First-principles data

According to LAK on r2SCAN geometries, an O atom (bonded to 4 In; 2.68 Å from the defect) at an O vacancy holding one H (charge +1; as H on metal; the missing O was bonded to 3 In; nearest metals In at 2.0 Å, In at 2.1 Å, In at 2.8 Å, In at 3.3 Å and In at 3.7 Å) in amorphous In-Zn mixed oxide with a molar In-to-Zn ratio of 2:1 (remark: such values missed their lab check; a learned potential made the glass) has a ¹⁷O quadrupolar coupling constant C_Q of 1.66 MHz. According to GGA-PBEsol, a rutile-type TiO₂–ZrO₂ superlattice with (100) interfaces (3 and 3 cation planes in turn, stress-free, space group P2, the ideal rutile cell's axes, single domain at 0 K and fixed strain) (remark: the same calculation in r2SCAN+rVV10 missed its lab check; the cell is polar, so this may be a frozen ferroelectric's response; undoped rutile TiO2 comes out much too soft) has an effective dielectric permittivity across the layers for a field swing of ±1 MV/cm of 45.0, an induced polarization perpendicular to the layers at E = 1 MV/cm of 3.90 μC/cm2 and a capacitive energy density with an electric field of 1 MV/cm across the layers of 1.95 J/cm³.